Calculated properties

ωB97M-V//r²SCAN+rVV10 gives Mo(CO)₆ adsorbate on Si(111) with a complete Si–H termination layer (molecular adsorption, coverage 0.87 nm⁻²) (remark: not checked against measurements) an adsorption energy (negative if bound) of -0.35 eV. rev-vdW-DF2//r²SCAN+rVV10 gives EtSH adsorbed on amorphous SiO2 with 2.1 OSiMe3 and 2.1 OH per nm² (molecular adsorption, coverage 0.69 nm⁻²) (remark: not checked against measurements; distant slab atoms move, so it may depend on the cell's size; one small patch, and a learned potential made the glass; the surface is metastable, as it has a lower form) an adsorption energy (negative if bound) of -0.45 eV.